Computed values

RbY(SeO3)2 [Pnma]; DFT-r2SCAN; E(VB) − E(VB−1): 0.08 eV
gallium antimonate (GaSbO4) [I41md]; DFT-r2SCAN; number of electrons in occupied 4s states per Ga atom: 0.5; barycentre of the filled part of the Ga 4s band referenced to the valence band edge Ev: -6.29 eV; number of electrons in occupied 4p states per Ga atom: 0.7; barycentre of the filled part of the Ga 4p band referenced to the valence band edge Ev: -4.05 eV; number of electrons in occupied 5s states per Sb atom: 0.7; barycentre of the filled part of the Sb 5s band referenced to the valence band edge Ev: -8.60 eV
Mg7Ga3 [C2/m]; DFT-r2SCAN; CIE 1976 lightness: 91; a*: -1; CIE 1976 b* coordinate: -1; C*: 1
C11H8BrNO3 [P-1]; r2SCAN+rVV10; nearest-neighbour bond length d(C–H): 1.08 Å; nearest-neighbour bond length d(C–N): 1.16 Å; nearest-neighbour bond length d(C–O): 1.21 Å; distance between nearest carbon atoms: 1.35 Å; nearest-neighbour bond length d(C–Br): 1.96 Å